Calculated properties

crystal, case, theory, remark, "EB(N 1s) (adsorbate-free surface E_vac = 0, calibrated to one experimental line) [eV]", XPS chemical shift of N 1s from the substrate component [eV]
β-Si3N4(0001) surface with 6.0 NH2 and 6.0 NH groups per nm², "N atom (in C6H23HfN6Ti; bonded to H, Ti and Hf; donating an H bond to N) of the adsorbed product of the step Hf-N-H* + Ti(NMe2)4 → Hf-N-Ti(NMe2)3* + HNMe2 (earlier: HfCl4 binds at N-H and loses Cl as HCl, then NH3 replaces the grafted group's Cl with NH2, releasing HCl (three times)), 0.67 nm⁻² coverage", HSE06 ΔSCF on r2SCAN+rVV10 geometries, "its lab check passed, but had no case like this; the product may have lower forms", 399.39, -1.05